## Al1 Cu1 Ir1 (P3m1)
GGA-PBE results
cell volume per atom: 14 A^3/atom

## ordered Sn$_{0.25}$Ge$_{0.75}$ (P6$_{3}$mc), -0.5% (0001) biaxial strain
GFN1-xTB (tight binding) results
cell volume per atom: 26 A^3/atom